| Formula | Space group | System | Functional | Remark | Result |
|---|---|---|---|---|---|
| ZnNd2BaO5 | I4/mcm, no. 140 | - | HSE06 hybrid DFT | without spin-orbit coupling | HSE06 Fermi surface complexity factor for electrons 1.1; smallest principal electron effective mass (HSE06) 0.58 m₀; HSE06 conduction-band effective mass in the heavy-mass direction 1.77 m₀; min[E_CB2(k) − E_CB1(k)] for k near the CBM (HSE06) 0.99 eV; assured n-type complexity factor calculated with the HSE06 hybrid functional 1.1; assured DOS mass m_d* for electrons from HSE06 0.82 m₀ |
| GaNbTi2 | Cmcm, no. 63 | - | r2SCAN meta-GGA | - | V/N 16.4 A^3/atom |
| Sr3Bi2O | Pbam | no spin | r2SCAN meta-GGA | - | V/N 31.0 A^3/atom |
| Li3MgAg6 | P4mm | (105) surface | r2SCAN meta-GGA | - | surface energy per unit area 0.80 J/m² |
| PtBa2K | P-3m1, no. 164 | - | r2SCAN+rVV10 | - | V/N 51.5 A^3/atom |
| TiGd2O5 | Pnma, no. 62 | (2 1 0) surface | r2SCAN meta-GGA | - | VBM depth below vacuum 6.41 eV |
| Al3O3N | R-3m, no. 166 | Na_i center | r2SCAN meta-GGA | may include the filling of a band | single-Na insertion potential -6.95 V |
| MoScGe | Pnma, no. 62 | (0 0 1) surface | r2SCAN meta-GGA | - | surface energy per unit area 2.12 J/m² |